- ordered GeSe₀.₇₅S₀.₂₅, nanosheet: MS2 (remark: doubtful: it includes the strain energy of another functional's geometry) mixing enthalpy ΔH_mix with respect to GeSe and GeS in the same 2D structure 5.404 meV/atom